- Fe5Co3Pt2 (space group P4/mmm): DFT-PBEsol transverse speed of sound in a polycrystal 2.828 km/s, elastic Debye temperature 411.5 K
- orthorhombic AuCu2Ni2Zr (space group Imm2): EAM (force field) transverse speed of sound in a polycrystal 2.232 km/s, elastic Debye temperature 313.0 K
- orthorhombic IrMo6Nb8Ru (space group Fmmm): PET-OMAD-S (machine-learned potential) transverse speed of sound in a polycrystal 2.715 km/s, elastic Debye temperature 359.3 K
- monoclinic Ag2LaSr3Zn2 (space group Cm): DFT-r2SCAN transverse speed of sound in a polycrystal 1.352 km/s, elastic Debye temperature 145.2 K
- Si6Ge5C (space group P31m): GFN1-xTB (tight binding) transverse speed of sound in a polycrystal 3.519 km/s, elastic Debye temperature 426.7 K
- cubic FeO6RuSr2 (space group Fm-3m): HISS transverse speed of sound in a polycrystal 4.264 km/s, elastic Debye temperature 618.6 K
- CaPbBi2As2O12 (space group C2): MACE-MPA-0 (machine-learned potential) transverse speed of sound in a polycrystal 2.445 km/s, elastic Debye temperature 335.9 K
- Sr2Ag2ZrSe3S2 (space group C2/m): SevenNet-0+D3(BJ) (machine-learned potential) transverse speed of sound in a polycrystal 1.926 km/s, elastic Debye temperature 224.6 K